First-principles data

- amorphous InGaZnO4, O atom (bonded to 2 In and 1 Ga; 3.14 Å from the defect) at an O vacancy holding two H (charge 0; as two H on metals; the missing O was bonded to 1 In, 1 Ga and 1 Zn; nearest metals Ga at 1.9 Å, Zn at 2.3 Å, In at 2.5 Å, Ga at 2.8 Å and Ga at 3.1 Å): r²SCAN (remark: such values missed their lab check; a learned potential made the glass; includes a lasting rearrangement of the glass) ¹⁷O C_Q 5.77 MHz, electric field gradient asymmetry parameter 0.32